{"formula": "Ag2MgGeS4", "sg": "Pmn2_1", "xc": "r²SCAN+rVV10", "density [g/cm³]": 4.15, "energy above competing phases [meV/atom]": 23, "cohesive energy [eV/atom]": 3.70}
{"formula": "β-WB", "xc": "DFT (r2SCAN)", "density [g/cm³]": 15.62, "energy above competing phases [meV/atom]": 15, "cohesive energy [eV/atom]": 7.44, "states at Fermi level [per eV per atom]": 0.38, "measured": "density = 15.73 g/cm³ (orthorhombic high-temperature form); WB (tetragonal, I41/amd): cohesive energy = 7.73 eV per atom (atomization energy from thermochemical data at 298 K)"}
{"formula": "Fe5Co3", "sg": "Pn-3m", "xc": "DFT (r2SCAN)", "density [g/cm³]": 8.29, "energy above competing phases [meV/atom]": 65, "cohesive energy [eV/atom]": 4.80, "states at Fermi level [per eV per atom]": 0.42}
{"formula": "D03 Fe3Ga", "sg": "Fm-3m", "xc": "DFT (r2SCAN)", "density [g/cm³]": 8.10, "energy above competing phases [meV/atom]": 65, "cohesive energy [eV/atom]": 4.27, "states at Fermi level [per eV per atom]": 1.19}
{"formula": "Zr5Mo", "sg": "C2/m", "xc": "DFT (r2SCAN)", "density [g/cm³]": 7.00, "energy above competing phases [meV/atom]": 59, "cohesive energy [eV/atom]": 5.65, "states at Fermi level [per eV per atom]": 1.18}
{"formula": "Hf2Ga", "sg": "I4/mcm", "xc": "DFT (r2SCAN)", "density [g/cm³]": 12.06, "energy above competing phases [meV/atom]": -10, "cohesive energy [eV/atom]": 5.65, "states at Fermi level [per eV per atom]": 0.83}
{"formula": "GdZnGe", "sg": "P6_3/mmc", "xc": "DFT (r2SCAN)", "density [g/cm³]": 7.94, "energy above competing phases [meV/atom]": -68, "cohesive energy [eV/atom]": 3.87, "states at Fermi level [per eV per atom]": 0.18}
{"formula": "CrIrO4", "sg": "Cmmm", "xc": "DFT (r2SCAN)", "density [g/cm³]": 8.42, "energy above competing phases [meV/atom]": 2, "cohesive energy [eV/atom]": 5.24, "states at Fermi level [per eV per atom]": 0.28}
{"formula": "NH4AlF4", "sg": "P4_2/mbc", "xc": "r²SCAN+rVV10", "density [g/cm³]": 2.53, "energy above competing phases [meV/atom]": -36, "cohesive energy [eV/atom]": 4.32}
{"formula": "Er3Co2Ga4", "sg": "P-6", "xc": "DFT (r2SCAN)", "density [g/cm³]": 9.28, "energy above competing phases [meV/atom]": 54, "states at Fermi level [per eV per atom]": 0.45}
{"formula": "CaAs2P", "sg": "P-1", "xc": "r²SCAN+rVV10", "density [g/cm³]": 4.16, "energy above competing phases [meV/atom]": 5, "cohesive energy [eV/atom]": 3.68}
{"formula": "Ba2Nb5O9", "sg": "P4/mmm", "xc": "DFT (r2SCAN)", "density [g/cm³]": 6.86, "energy above competing phases [meV/atom]": -11, "cohesive energy [eV/atom]": 6.68, "states at Fermi level [per eV per atom]": 0.14}
{"formula": "Sc2CuS", "sg": "R-3m", "xc": "DFT (r2SCAN)", "density [g/cm³]": 4.21, "energy above competing phases [meV/atom]": 130, "cohesive energy [eV/atom]": 4.78, "states at Fermi level [per eV per atom]": 0.59}
{"formula": "ordered Hg0.75Cd0.25S", "sg": "I-42m", "xc": "r²SCAN+rVV10", "density [g/cm³]": 6.87, "energy above competing phases [meV/atom]": 35, "cohesive energy [eV/atom]": 2.33}
{"formula": "NaMo6Se8", "sg": "R-3", "xc": "DFT (r2SCAN)", "density [g/cm³]": 6.36, "energy above competing phases [meV/atom]": 20, "cohesive energy [eV/atom]": 4.38, "states at Fermi level [per eV per atom]": 0.59}
{"formula": "ZrCuIn", "sg": "F-43m", "xc": "DFT (r2SCAN)", "density [g/cm³]": 7.51, "energy above competing phases [meV/atom]": 6, "cohesive energy [eV/atom]": 4.33, "states at Fermi level [per eV per atom]": 0.04}